Calculated properties

2H-SiC (P63mc), +1.5% shear strain between [0001] and [11-20] | EDIP (force field) | energy relative to the unstrained structure 1.036 meV per atom | tangential stress 2.128 GPa
zinc-blende GaAs (F-43m), +2.25% shear strain between [110] and [001] | PET-MAD-S 1.6 (machine-learned potential) | energy relative to the unstrained structure 1.809 meV per atom | tangential stress 1.145 GPa